DFT results

NiO<sub>2</sub> [I4<sub>1</sub>/amd] | r2SCAN meta-GGA (remark: doubtful: it includes the strain energy of another functional's geometry) | structural energy difference relative to the P-3m1 form: 238.0 meV/atom